Relaxed structures from a DFT study of the gas-phase oxygen transfer Cu(hfac) + N2O → CuO(hfac) + N2; hfac: hexafluoroacetylacetonate

They can include metastable forms and fragments. Learned potentials proposed many of the starting structures.

A free molecule (5 C, 1 Cu, 6 F, 1 H and 3 O atoms, triplet), relaxed in ωB97X-D3(BJ):
16
pbc="F F F"
Cu -0.155 -1.821 1.873
O -0.221 -3.041 3.121
O -1.477 -0.876 0.856
C -1.221 -0.014 -0.027
C 0.034 0.438 -0.448
H 0.097 1.194 -1.226
C 1.21 -0.069 0.117
O 1.321 -0.94 1.021
C 2.575 0.465 -0.379
F 3.325 -0.548 -0.83
F 3.224 1.058 0.633
F 2.442 1.36 -1.37
C -2.493 0.57 -0.687
F -2.208 1.516 -1.595
F -3.171 -0.408 -1.303
F -3.285 1.114 0.245

A free molecule (5 C, 1 Cu, 6 F, 1 H and 3 O atoms, singlet), relaxed in ωB97X-D3(BJ):
16
pbc="F F F"
Cu -0.444 -2.145 -1.413
O -0.345 -3.671 -2.293
O -1.566 -0.72 -0.867
C -1.199 0.267 -0.169
C 0.076 0.525 0.339
H 0.246 1.422 0.93
C 1.139 -0.356 0.098
O 1.118 -1.43 -0.558
C 2.536 -0.028 0.678
F 2.533 1.103 1.398
F 2.945 -1.027 1.47
F 3.418 0.114 -0.32
C -2.346 1.263 0.116
F -1.944 2.3 0.865
F -2.827 1.743 -1.039
F -3.339 0.639 0.764

The reactants' complex (5 C, 1 Cu, 6 F, 1 H, 2 N and 3 O atoms, singlet), relaxed in ωB97X-D3(BJ):
18
pbc="F F F"
Cu -1.154 -0.54 -1.478
O -0.539 1.233 -0.845
C 0.22 1.354 0.146
C 0.763 0.356 0.97
H 1.409 0.656 1.791
C 0.51 -1.013 0.784
O -0.195 -1.574 -0.089
C 1.16 -2.018 1.768
F 0.206 -2.707 2.416
F 1.922 -2.895 1.095
F 1.937 -1.427 2.692
C 0.568 2.831 0.461
F 1.139 3.409 -0.609
F -0.551 3.514 0.754
F 1.413 2.965 1.497
N -2.27 -1.066 -2.921
N -2.924 -1.376 -3.77
O -3.611 -1.702 -4.662
